Simulation summary

Compound  Space group  Case  Method  Largest paramagnetic-state d-shell local moment at long times [μB]  Maximum short-time (τ = 0) d-shell moment [μB]
Fe6Al2B  P-62m  neutral Fe-on-Al antisite, 27-atom cell  PBEsol+DMFT  1.618  2.204